Calculated properties

When Al2TeSe (P3m1, #156) is calculated with BEEF-vdW, the calculated VBM–CBM gap is 1.51 eV.
We ran HSE06@PBE on SnS (P4/nmm) (started as P4/nmm) and found that its calculated VBM–CBM gap is 0.62 eV. As measured, SnS (orthorhombic, Pnma) has a band gap of 1.1 eV (approximate).
When MoTi4GeSi2 (Imm2, #44) ((001)-plane biaxial strain: -2.4%) is calculated with OFR2, the calculated VBM–CBM gap is 0.00 eV.
We ran B3PW91 on HfK2HF5 (Amm2, #38) (pressure: 16 GPa) and found that its calculated VBM–CBM gap is 7.43 eV.